Calculated properties

tetragonal Ta5GaSi2 [I4/mcm], neutral gallium vacancy (V(Ga)), relative to the pure elements, supercell of 32 atoms by HSE06 hybrid DFT (remark: doubtful: it includes the strain energy of another functional's geometry) -> formation energy E_f 4.62 eV